crystal, space group, case, measured, functional, remark, result
TeO2, Fdd2, "(010) surface, 7.9 Å film", -, DFT (PBEsol), -, ionization potential 6.18 eV
MnFeS3(010), #11, 4.8 Å thick layer, -, DFT (PBEsol), doubtful, work function 5.24 eV
Y4RuCu2Zn, #166, "substitutional Co on the Cu site, 1-in-8 replacement", -, DFT (PBEsol), -, density of states within about 0.4 eV of the Fermi level 0.678 states/eV per atom
magnesium dicarbide(110), #136, 13.9 Å thick layer, -, HISS, -, calculated band gap 4.24 eV
Ti2Pt3Ni3, #47, "substitutional Mn on the Ti site, 1-in-8 replacement", -, r2SCAN meta-GGA, -, lattice constant a 3.717 Å; lattice constant b 3.794 Å; lattice constant c 7.538 Å; mean distance from the doped site to its 12 nearest neighbours 2.682 Å; change in volume per atom -0.099 %
Al2PAs, R3, "Ge substituting for Al (site 3 of 4), 1 in 16", -, HSE06 hybrid DFT, doubtful: it includes the strain energy of another functional's geometry, substitution energy 1.63 eV
PbSnSe2(11-20), #166, 4.3 Å thick layer, -, HSE06 hybrid DFT, -, electron affinity 3.21 eV
TaSSe, -, "substitutional Br on the S site in a sheet, 1-in-12 replacement", -, r2SCAN meta-GGA, -, lattice constant a 3.410 Å; height between the outermost atoms 3.510 Å; mean distance from the doped site to its 3 nearest neighbours 2.759 Å; change in area per atom 0.271 %
TiCoAs(010), #62, 7.3 Å thick layer, -, vdW-DF-cx, doubtful: it includes the strain energy of another functional's geometry, surface energy 2.50 J/m2
Zr2NbRh, P4/mmm, -, -, OFR2, -, density of states within about 0.2 eV of the Fermi level 1.027 states/eV per atom; mean Fermi velocity 3.381 10⁵ m/s
Cd4MnSe4Te, I-4, "I substituting for Te, 1 in 4", -, r2SCAN meta-GGA, "doubtful: the moment doesn't fit the electron count, so bands are partly filled on this k-mesh", calculated widest gap near the Fermi level 0.866 eV; calculated gap between filled and empty levels 0.000 eV
ditantalum pentoxide, #59, "substitutional In on the Ta site, 12.5% In doping", undoped Ta2O5 (phase not stated): band gap = 3.85 eV (crystalline), r2SCAN meta-GGA, doubtful: the cell isn't fully relaxed, calculated widest gap near the Fermi level 1.481 eV; calculated gap between filled and empty levels 0.000 eV
Rb2Te5(110), #12, 6.7 Å thick layer, -, optB88-vdW, -, electron affinity 2.78 eV
tin oxalate, #15, "substitutional B on the C site, 1-in-12 replacement", -, r2SCAN+rVV10, -, lattice constant a 10.18 Å; lattice constant b 5.426 Å; lattice constant c 8.014 Å; mean distance from the doped site to its 2 nearest neighbours 1.337 Å; change in volume per atom -1.528 %
Mn12Cu11AuGa12, P-62m, -, -, PBEsol+DMFT, -, largest lasting moment of a d shell in the paramagnet 3.114 μB; largest instantaneous moment of a d shell 3.359 μB
BaSnBi2, #63, -, -, r2SCAN meta-GGA, doubtful, density of states within about 0.2 eV of the Fermi level 0.399 states/eV per atom
ordered W0.5Mo0.5S1.5Se0.5, #31, "2D sheet, 1 layer thick", -, r2SCAN+rVV10, doubtful, electron affinity 4.16 eV
ordered Hf0.5Ti0.5TaSe4, -, "substitutional Br on the Se site (site 1 of 8) in a sheet, 1-in-32 replacement", -, DFT (PBEsol), -, substitution energy -0.55 eV
Ti4Mo3, #166, -, -, SevenNet-l3i5 (machine-learned potential), -, shear modulus (Hill average) 21.13 GPa; Young's modulus (Hill average) 60.97 GPa; elastic constant C11 208.9 GPa; elastic constant C12 174.5 GPa; elastic constant C13 154.5 GPa; elastic constant C33 220.8 GPa
Ba2AuZn3, Fmmm, "Cd substituting for Au, 1 in 4", -, vdW-DF2, -, density of states within about 0.4 eV of the Fermi level 0.755 states/eV per atom
Sc4Rh7Ge6, #229, "substitutional Hf on the Sc site, 1-in-8 replacement", -, HSE06 hybrid DFT, -, density of states within about 0.4 eV of the Fermi level 0.324 states/eV per atom
K2Sn3Te5, #12, -, -, DFT-LDA, -, calculated band gap 0.00 eV
CaMg2Al2N4, Cm, -, -, r2SCAN meta-GGA, -, median energy of the optical transitions 7.490 eV
ordered YZn2Ga0.5Al1.5, #115, "substitutional Cd on the Ga site, 1-in-4 replacement", -, r2SCAN-L, doubtful: it includes the strain energy of another functional's geometry, substitution energy 0.48 eV
CuAl2Se3I, #8, -, -, PET-OMat-S+D3(BJ) (machine-learned potential), -, formation energy -0.69 eV/atom
InGaSe3, Cc, "(010) surface, 17.9 Å film", -, SOGGA, -, electron affinity 4.67 eV
VNiGe(001), #62, 3.5 Å thick layer, -, OFR2, doubtful: it includes the strain energy of another functional's geometry, surface energy 1.91 J/m2
Ba2Ag2S2Se, #12, -, -, r2SCAN meta-GGA, -, hole mass (harmonic mean over directions) 0.864 m_e
Ca2YAu2AgIn3, #8, "substitutional Hf on the Ca site, 1-in-6 replacement", -, r2SCAN meta-GGA, -, lattice constant a 7.907 Å; lattice constant b 13.68 Å; lattice constant c 3.797 Å; mean distance from the doped site to its 11 nearest neighbours 3.123 Å; change in volume per atom -2.051 %
GeSbTe3, #160, "2D sheet, 3 layers thick", -, r2SCAN+rVV10, -, cleavage energy 0.40 J/m2
Ni2CuAl2(11-20), #156, 7.9 Å thick layer, -, r2SCAN meta-GGA, -, mean distance to the nearest neighbour 2.376 Å; distance between the film's outermost nuclei 6.111 Å; shortest distance between two atoms 2.317 Å
V3W3N4, P4mm, "(110) surface, 8.2 Å film", -, HSE06 hybrid DFT, -, work function 3.48 eV